We ran hybrid DFT (HSE06) on Cd3Sc3Sb3SeS2 in Cm and found that its Sb-site bond length averaged over the 4 nearest neighbours is 2.792 angstrom. When ordered Ga0.5Al0.5Sb in #11 is calculated with DFT (r2SCAN), the Sb-site bond length averaged over the 4 nearest neighbours is 2.719 angstrom. When ordered BeSiP1.5Sb0.5 in #5 is calculated with hybrid DFT (HSE06), the Sb-site bond length averaged over the 4 nearest neighbours is 2.448 angstrom. We ran DFT (PBEsol) on ordered Ga0.4Al0.6Sb in #8 and found that its Sb-site bond length averaged over the 4 nearest neighbours is 2.659 angstrom. When In3AlSbAs3 in Cm is calculated with DFT (r2SCAN), the Sb-site bond length averaged over the 4 nearest neighbours is 2.758 angstrom. When GaAl5Sb5As in Cm is calculated with DFT (r2SCAN), the Sb-site bond length averaged over the 4 nearest neighbours is 2.661 angstrom. We ran DFT (r2SCAN) on In4NSb3 in #8 and found that its Sb-site bond length averaged over the 4 nearest neighbours is 2.824 angstrom. We ran DFT (r2SCAN) on ordered In0.25Ga0.25Al0.5Sb in #8 and found that its Sb-site bond length averaged over the 4 nearest neighbours is 2.712 angstrom. When SrSb2O4 in #12 is calculated with r2SCAN+D3(BJ), the Sb-site bond length averaged over the 4 nearest neighbours is 2.081 angstrom.